{"formula": "Si-terminated bare CoSi₂(111) surface (outermost trilayer Si-Co-Si)", "case": "C atom (in C2F3O; bonded to 3 F and C) of reacted CF3COOH (split into OH (on Co and Si) and C2F3O (on Co and Si)), coverage 0.91 per nm²", "xc": "RPBE ΔSCF on r2SCAN+rVV10 geometries", "remark": "not checked against measurements; other products may be lower", "core-level C 1s binding-energy shift (relative to C bonded to 3 F and C in gaseous CF3COOH, after adding the adsorbate-free surface's work function) [eV]": -2.65}
{"formula": "hydroxylated monoclinic HfO2(-111), with 2.3 terminal OH and 2.3 bridging OH per nm²", "case": "C atom (bonded to 3 H and N; one of 2 alike) of intact adsorbed SiMe3(NMe2), coverage 0.76 per nm²", "xc": "HSE06 ΔSCF on r2SCAN+rVV10 geometries", "remark": "not checked against measurements", "core-level C 1s binding-energy shift (relative to C bonded to 3 H and N in gaseous SiMe3(NMe2)) [eV]": -0.65}
{"formula": "bare W(110)", "case": "C atom (in C4H10Ga; bonded to 3 H and C; C-C 1.52 Å) of reacted GaEt3 (split into C4H10Ga (on W) and C2H5 (on W)), coverage 0.88 per nm²", "xc": "RPBE ΔSCF on r2SCAN+rVV10 geometries", "remark": "not checked against measurements; other products may be lower", "core-level C 1s binding-energy shift (relative to C bonded to 3 H and C in gaseous GaEt3, after adding the adsorbate-free surface's work function) [eV]": -0.93}
{"formula": "am-SiO₂ with a surface OH concentration of 4.1 per nm²", "case": "C atom (in a molecule with no bond to the surface; bonded to H, C and 2 Co) of intact adsorbed dicobalt hexacarbonyl tert-butylacetylene, coverage 0.69 per nm²", "xc": "PBEsol ΔSCF on r2SCAN+rVV10 geometries", "remark": "not checked against measurements; one small patch, and a learned potential made the glass; the surface is metastable, as it has a lower form", "core-level C 1s binding-energy shift (relative to C bonded to H, C and 2 Co in gaseous CCTBA) [eV]": -0.64}
{"formula": "pristine iridium (111) substrate", "case": "C atom (bonded to O and 2 C, and to Ir of the surface; C-O 1.40 Å, C-C 1.44 to 1.52 Å, C-surface Ir 2.12 Å) of intact adsorbed hexafluoroacetylacetone (enol), coverage 0.98 per nm²", "xc": "RPBE ΔSCF on r2SCAN+rVV10 geometries", "remark": "not checked against measurements", "core-level C 1s binding-energy shift (relative to C bonded to O and 2 C in gaseous Hhfac, 1.31, 1.36 and 1.52 Å from its heavy neighbours, after adding the adsorbate-free surface's work function) [eV]": -2.67}
{"formula": "OH-terminated m-ZrO₂(1̄11) (4.5 bridging OH nm⁻²)", "case": "C atom (in C2F3O2; bonded to 3 F and C) of the adsorbed product of the step OH* + CF3COOH → O2CCF3* + H2O, coverage 0.75 per nm²", "xc": "PBEsol ΔSCF on r2SCAN+rVV10 geometries", "remark": "not checked against measurements; the product may have lower forms", "core-level C 1s binding-energy shift (relative to C bonded to 3 F and C in gaseous CF3COOH) [eV]": -1.84}
{"formula": "pristine C54 TiSi₂(001)", "case": "C atom (bonded to 2 H, C and S) of intact adsorbed BuSH, coverage 0.64 per nm²", "xc": "PBEsol ΔSCF on r2SCAN+rVV10 geometries", "remark": "not checked against measurements; the thin slab distorts; the surface is metastable, as it has a lower form", "core-level C 1s binding-energy shift (relative to C bonded to 2 H, C and S in gaseous BuSH, after adding the adsorbate-free surface's work function) [eV]": -1.80}
{"formula": "Si(100)-(2×1), with one Cl on each dimer atom", "case": "C atom (in C2H6In; bonded to 3 H and In; one of 2 alike) of reacted InMe3 (split into C2H6ClIn (with Cl from the slab, with no bond to the surface) and CH3 (on Si)), coverage 0.85 per nm²", "xc": "PBEsol ΔSCF on r2SCAN+rVV10 geometries", "remark": "not checked against measurements; other products may be lower", "core-level C 1s binding-energy shift (relative to C bonded to 3 H and In in gaseous InMe3) [eV]": -0.27}